DFT results

bare Si(100), with buckled dimers (p(2×2)), one impact of a neutral 50 eV Ar atom, incident at 75° from the normal, on a line that passes 0.90 Å from Si at the top and 1.96 Å from Si 0.7 Å below the top, slab at 0 K, at the moment of the greatest force on the projectile by RPBE on r2SCAN geometries (remark: not checked against measurements; one trajectory, not a mean) -> potential energy relative to the slab at rest and the projectile at infinity 9.97 eV
graphite(0001), one impact of a neutral 5 eV Ar atom, incident at 60° from the normal, on a line that passes 1.42 Å from C at the top and 1.17 Å from C at the top, slab at 0 K, at the moment of the greatest force on the projectile by r2SCAN+rVV10 on r2SCAN geometries (remark: not checked against measurements; one trajectory, not a mean) -> potential energy relative to the slab at rest and the projectile at infinity 0.94 eV
clean (100)-oriented tungsten surface, one impact of a neutral 15 eV He atom, incident along the normal, on a line that passes 0.42 Å from W at the top and 1.76 Å from W 1.5 Å below the top, slab at 0 K, at the moment of the greatest force on the projectile by PBEsol on r2SCAN geometries (remark: not checked against measurements; one trajectory, not a mean) -> potential energy relative to the slab at rest and the projectile at infinity 12.77 eV
clean (111)-oriented platinum surface, one impact of a neutral 6.8 eV Xe atom, incident at 45° from the normal, on a line that passes 0.97 Å from Pt at the top and 1.34 Å from Pt at the top, slab at 0 K, at the moment of the greatest force on the projectile by RPBE on r2SCAN geometries (remark: not checked against measurements; one trajectory, not a mean) -> potential energy relative to the slab at rest and the projectile at infinity 3.73 eV
pristine (-111) facet of m-HfO2, one impact of a neutral 25 eV Cl atom, incident along the normal, aimed at a point 0.1 Å from the highest Hf atom, on a line that passes 1.69 Å from O at the top and 0.10 Å from Hf 0.9 Å below the top, slab at 0 K, at the moment of the greatest force on the projectile by r²SCAN (remark: not checked against measurements; one trajectory, not a mean) -> potential energy relative to the slab at rest and the projectile at infinity 20.63 eV
rearranged form of amorphous SiO2 with F, one impact of a neutral 25 eV Ar atom, incident along the normal, aimed at a point 0.1 Å from the middle of the widest gap between the top atoms, on a line that passes 1.84 Å from F 0.5 Å below the top and 1.56 Å from O 1.2 Å below the top, slab at 0 K, at the moment of the greatest force on the projectile by RPBE on r2SCAN geometries (remark: not checked against measurements; one trajectory, not a mean; a learned potential made the glass) -> potential energy relative to the slab at rest and the projectile at infinity 12.96 eV
monolayer of MoS2, one impact of a neutral 25 eV H atom, incident along the normal, on a line that passes 1.44 Å from S at the top and 1.89 Å from S at the top, slab at 0 K, at the moment of the greatest force on the projectile by r²SCAN (remark: not checked against measurements; one trajectory, not a mean) -> potential energy relative to the slab at rest and the projectile at infinity 0.53 eV